Calculated properties

| compound | space group | method | remark | net spin moment [Bohr magnetons per atom] |
|---|---|---|---|---|
| Y2MgMoO6 | P21/c | DFT (r2SCAN) | the magnetic order is undecided | 0.00 |